Computed values

We ran r2SCAN on antiperovskite Cr3GaN (space group Pm-3m) (no spin) and found that its volume is 10.9 Å^3/atom.
When Hf3Ga2 (space group P4/mbm) is calculated with r2SCAN, the bulk modulus B0 is 130 GPa.
When V3B (space group Pm-3n) is calculated with r2SCAN, the formation energy is -0.14 eV/atom.
We ran r2SCAN on Ti2TcSi (space group Fm-3m) and found that its formation energy is -0.54 eV/atom.
When Cs2SiTe3 (space group C2/m) is calculated with PBE, the calculated density is 3.38 g/cm3, the energy above the convex hull of competing phases is 58 meV/atom and the crystal binding energy relative to isolated atoms is 2.86 eV/atom.
We ran r2SCAN on La2YZr2Si4 (space group P21/c) and found that its bulk modulus B0 is 93 GPa.
We ran r2SCAN+rVV10 on TlIr3S5 (space group C2/m) and found that its volume is 19.0 Å^3/atom.
When Cs2AuCl4 (space group Cmmm) is calculated with HSE06, the calculated min. direct gap is 1.74 eV, the calculated density is 3.91 g/cm3 and the energy above the convex hull of competing phases is 32 meV/atom.
We ran r2SCAN+U on Li4Fe2Ti2O9 (space group Cmmm) and found that its formation energy is -2.48 eV/atom.
When KSbTe2 (space group I4/mcm) is calculated with r2SCAN+rVV10, the formation energy is -0.51 eV/atom.
When tetragonal barium cyanamide is calculated with HSE06, the calculated min. direct gap is 4.02 eV, the calculated density is 4.50 g/cm3 and the energy above the convex hull of competing phases is 31 meV/atom. When BaCN2 (orthorhombic, Pn21a or Pnma) is measured, the density is 3.11 g/cm³ (single crystal, X-ray density, X-ray diffraction).
When BaRu2O6 (space group Fm-3m) is calculated with r2SCAN, the volume is 13.0 Å^3/atom.